Computed values

alpha-cristobalite SiO<sub>2</sub> (101) surface carrying 4.9 × 10¹⁴ single silanols/cm², band of the Si-O stretch of OH bonded to Si (mixed with the bend of OH bonded to Si; motion of the slab's own bonds; the 2nd highest in wavenumber of 3 such; one mode per cell) at the reacting site after the step O-HfBr3* + H → O-HfBr2* + HBr (earlier: HfBr4 binds at O-H and loses Br as HBr), 1.6 nm² cell | PBEsol (remark: the product may have lower forms) | avg. bond length (stretching bonds) 1.642 Å